Compound, Space group, System, Functional, Density of states within about 0.4 eV of the Fermi level [states/eV per atom]
Y5AgCu2, I4/mcm, "neutral Cu interstitial, 32-atom cell", HSE06 hybrid DFT, 0.871